Crystal & Space group & Case & Theory & Remark & Interstitial He–vacancy binding energy without zero-point correction (positive = attractive) [eV] & Trapping energy of interstitial helium at the vacancy (positive if trapping is favourable, including r2SCAN zero-point energy) [eV] \\
\hline
Ta & P42/mnm & He trapped at a vacancy, the lowest of the inequivalent Ta sites, He next to 2 Ta & r2SCAN+rVV10 on rescaled r2SCAN geometries & not checked against measurements & 1.48 & 1.50 \\